wurtzite AlN co-doped with Ca (8.33% of cation sites) and Ti (8.33% of cation sites), (0001) film, -1% epitaxial strain, one Al$_{40}$Ca$_4$Ti$_4$N$_{48}$ SQS supercell; PBEsol (remark: the same calculation in r2SCAN+rVV10 missed its lab check); ion-clamped dielectric constant perpendicular to c: 5.13; optical dielectric constant along the c-axis: 5.47
wurtzite AlN co-doped with Zn (8.33% of cation sites) and Ti (8.33% of cation sites), (0001) film, -2% epitaxial strain, one Al$_{40}$Zn$_4$Ti$_4$N$_{48}$ SQS supercell; LDA (remark: the same calculation in r2SCAN+rVV10 missed its lab check); ion-clamped dielectric constant perpendicular to c: 5.01; optical dielectric constant along the c-axis: 5.51